Simulation summary

crystal & space group & theory & bandgap difference (lowest direct − fundamental, DD-r2SCANH) [eV] \\
\hline
AuLu$_2$KO$_4$ & No. 164 & DD-r2SCANH with spin-orbit coupling & 0.00 \\